Calculated properties

formula & symmetry & case & theory & remark & result \\
\hline
Sc5IrIn4 intermetallic & P4/mmm & (110)-oriented surface, 8.9 Å film & DFT-r2SCAN & doubtful: a missing or small moment may come from starting with too little spin, or none & max. atomic spin moment ms 0.422 μ_B \\
zinc chromium aluminum selenide Zn2Cr3AlSe8 & R-3m & - & DFT (LDA) & - & max. atomic spin moment ms 3.293 μ_B \\
Fe3Co2Pt intermetallic & P-3m1 & (10-10)-oriented surface, 3.5 Å film & DFT-HSE06 & doubtful: the result may have an error that comes from the set-up or the analysis & max. atomic spin moment ms 3.400 μ_B \\
rhombohedral KNbO3 & R3m & Sc substituting for Nb, 1 in 7 & r2SCAN-L & - & max. atomic spin moment ms 0.108 μ_B \\
samarium vanadate & - & (101)-oriented film, about 9 Å thick & r2SCAN+SOC & - & max. atomic spin moment ms 4.851 μ_B; max. abs. orbital moment on a single atom 0.630 μ_B \\
wurtzite-stannite Cu2MnGeSe4 & - & - & vdW-DF-C09 & - & max. atomic spin moment ms 4.488 μ_B \\
manganese bismuth oxide MnBiO4 & - & (110)-oriented film, about 8 Å thick (on the ordered crystal's own axes) & DFT-HSE06 & - & max. atomic spin moment ms 2.356 μ_B \\
orthorhombic Sr2SnO4 & #64 & Re-for-Sn substitution, 1 in 4 & DFT-r2SCAN & doubtful: two programs disagree under PBEsol & max. atomic spin moment ms 1.673 μ_B \\
cesium vanadium sulfide CsVS2 & C2/c & - & DFT-r2SCAN & - & max. atomic spin moment ms 0.000 μ_B \\
aluminum thiophosphate & C2/m & neutral native phosphorus interstitial (P_i), 48-atom cell & vdW-DF2 & doubtful: the result may have an error that comes from the set-up or the analysis & max. atomic spin moment ms 0.254 μ_B \\
(001) LiCrGe2O6 surface & C2/c & 10.2 Å film & HSE12 & - & max. atomic spin moment ms 2.549 μ_B \\
(0001) D019 Co3Pt surface & - & 6.1 Å film & DFT-HSE06 & - & max. atomic spin moment ms 2.271 μ_B \\
Ti3V2C5 & - & (010) film, about 8 Å thick, with Cr for the outermost Ti & DFT-PBEsol & doubtful & max. atomic spin moment ms 0.281 μ_B \\
strontium ruthenium iron oxide SrRuFeO6 & P312 & (11-20)-oriented surface, 10.1 Å film & DFT-r2SCAN & - & max. atomic spin moment ms 2.856 μ_B \\
γ′-tetracobalt nitride & - & chlorine replacing nitrogen (Cl_N), 1 in 8 & DFT-HSE06 & - & max. atomic spin moment ms 2.255 μ_B \\
CoS2O6F2 & P-3 & sheet, 1 layer & SOGGA & - & max. atomic spin moment ms 2.639 μ_B \\
rubidium magnesium manganese chloride RbMgMnCl6 & C2 & (100)-oriented surface, 9.8 Å film & HSEsol & - & max. atomic spin moment ms 3.843 μ_B \\
Cd4Al15GeAs16S4 & R3m & - & DFT-r2SCAN & doubtful: the moment doesn't fit the electron count, so bands are partly filled on this k-mesh & max. atomic spin moment ms 0.108 μ_B \\
LuF3 & Pm-3m & neutral F vacancy, 32-atom cell & N12 & doubtful: the result may have an error that comes from the set-up or the analysis & max. atomic spin moment ms 0.036 μ_B \\
Zn-kapellasite (H6Cu3ZnO6Cl2) & - & - & AM05 & - & max. atomic spin moment ms 0.586 μ_B \\
(001) Cd2CuP2O8 surface & P-1 & 19.5 Å film & r2SCAN+D3(BJ)-ATM & - & max. atomic spin moment ms 0.703 μ_B \\
BaRhTeO6 & - & (11-20)-oriented film, about 8 Å thick (on the ordered crystal's own axes) & HISS & - & max. atomic spin moment ms 0.753 μ_B \\
Ruddlesden-Popper Ba2ZrO4 & I4/mmm & carbon replacing oxygen (C_O) (next to 2 Zr), 1 in 20 & vdW-DF-cx & doubtful: differences from other cells or methods may come from unequal k-meshes, smearings or other settings & max. atomic spin moment ms 1.108 μ_B \\
Cs2InCrI3Cl3 & Fmm2 & - & optPBE-vdW & - & max. atomic spin moment ms 2.948 μ_B \\
(110) nickel molybdate surface & Cmcm & 14.1 Å film & HISS & - & max. atomic spin moment ms 1.782 μ_B \\
CoAgCu & C2/m & (001) surface, 13.5 Å film & DFT-HSE06 & doubtful: the cells may be in different spin or electronic states, so their differences needn't come from the stated change & max. atomic spin moment ms 2.022 μ_B \\
RuInO4 & P2/c & (001) surface, 10.4 Å film & DFT-r2SCAN & not the ground state & max. atomic spin moment ms 1.643 μ_B \\
magnesium zinc cobalt fluoride Mg2ZnCoF8 & P-1 & - & DFT-r2SCAN & - & max. atomic spin moment ms 2.767 μ_B; enthalpy of mixing ΔH_mix from the C2/m end members Mg3CoF8 and Zn3CoF8 0.339 meV per atom \\
gadolinium vanadate & - & (100)-oriented film, about 7 Å thick, with Se for the outermost O & DFT-r2SCAN & - & max. atomic spin moment ms 6.922 μ_B \\
manganese(II) fluorosulfate & P-3 & - & DFT (LDA) & - & max. atomic spin moment ms 4.803 μ_B \\
Cs3YF6 & P-1 & neutral F vacancy (site 3 of 3), 30-atom cell & DD-PBE0 & doubtful: the result may have an error that comes from the set-up or the analysis & max. atomic spin moment ms 0.043 μ_B \\
Co2Cu5 & Immm & (100) surface, 6.1 Å film & DFT-r2SCAN & - & max. atomic spin moment ms 2.038 μ_B \\